Simulation summary

## Bi2Pd [I4/mmm], (100) surface, 8.4 Å film
PBEsol results
remark: doubtful: it includes the strain energy of another functional's geometry
surface energy per unit area: 0.66 J m-2

## (0 1 0) VMo₃ surface [Cmmm], 4.4 Å thick film
PBEsol results
surface energy per unit area: 3.03 J m-2

## (1 0 0) MnP-type iridium monosilicide surface, 11.1 Å thick film
PET-OMAD-S (machine-learned potential) results
surface energy per unit area: 2.76 J m-2

## (0 1 0) PtNiSi₂ surface [Pmn2₁], 5.4 Å thick film
PBEsol results
remark: doubtful: it includes the strain energy of another functional's geometry
surface energy per unit area: 2.06 J m-2

## (0 1 0) WMoGe₂Si₂ surface [Amm2], 9.3 Å thick film
revPBE results
remark: doubtful: it includes the strain energy of another functional's geometry
surface energy per unit area: 1.75 J m-2

## (0 0 1) TiNiGe surface [Pnma], 10.6 Å thick film
SevenNet-l3i5 (machine-learned potential) results
surface energy per unit area: 1.84 J m-2

## (1 1 0) chalcopyrite CuTlSe₂ surface, 8.3 Å thick film
PBE+D3(BJ) results
remark: doubtful: it includes the strain energy of another functional's geometry
surface energy per unit area: 0.49 J m-2

## (1 0 0) ScNbB₂ surface [Pmn2₁], 4.7 Å thick film
PBE results
surface energy per unit area: 2.46 J m-2

## (1 0 0) Ag₂CuIn surface [I-4m2], 4.0 Å thick film
PBE+D3(BJ) results
remark: doubtful: it includes the strain energy of another functional's geometry
surface energy per unit area: 1.22 J m-2

## (1 0 0) aluminium orthophosphate surface [I-4], 10.1 Å thick film
PBE results
remark: doubtful: it includes the strain energy of another functional's geometry
surface energy per unit area: 1.01 J m-2

## Zn2SeTe [P3m1], (11-20) surface, 6.3 Å film
r2SCAN results
surface energy per unit area: 0.30 J m-2

## InSn [P4/mmm], (110) surface, 9.4 Å film
MACE-MPA-0 (machine-learned potential) results
surface energy per unit area: 0.34 J m-2

## (1 1 0) PdFe₃ surface [Fm-3m], 6.2 Å thick film
PBE results
remark: doubtful: it includes the strain energy of another functional's geometry
surface energy per unit area: 2.05 J m-2

## ZrN [P63/mmc], (10-10) surface, 5.5 Å film
PBEsol results
surface energy per unit area: 1.65 J m-2

## (11-20) WZ aluminium arsenide surface, 10.1 Å thick film
PBE results
surface energy per unit area: 0.63 J m-2

## (11-20) NbMoB₄ surface [P6/mmm], 4.6 Å thick film
SevenNet-l3i5 (machine-learned potential) results
surface energy per unit area: 1.84 J m-2

## (11-20) ordered MgS₀.₅Se₀.₅ surface [R3m], 18.2 Å thick film
PBE results
remark: doubtful: it includes the strain energy of another functional's geometry
surface energy per unit area: 0.52 J m-2

## (1 0 0) CaAg surface [Cmcm], 8.2 Å thick film
PBE results
surface energy per unit area: 0.66 J m-2

## Zn2CdHg3Te6 [Cm], (010) surface, 13.4 Å film
PBEsol results
surface energy per unit area: 0.19 J m-2

## (1 0 0) Lu₂Si₃N₄O₃ surface [P-42₁m], 3.8 Å thick film
PBE results
surface energy per unit area: 1.66 J m-2

## (0 1 0) HfTiVN₃ surface [Imm2], 6.5 Å thick film
r2SCAN results
remark: doubtful: it includes the strain energy of another functional's geometry
surface energy per unit area: 1.74 J m-2

## (11-20) Cu₂SeBr surface [R3m], 5.8 Å thick film
MACE-MPA-0 (machine-learned potential) results
surface energy per unit area: 0.20 J m-2

## (0 0 1) barium carbonate surface [Pnma], 13.3 Å thick film
PET-OMat-S+D3(BJ) (machine-learned potential) results
surface energy per unit area: 0.64 J m-2

## (0 0 1) FeB-type titanium monosilicide surface, 19.9 Å thick film
LDA results
remark: doubtful: it includes the strain energy of another functional's geometry
surface energy per unit area: 2.84 J m-2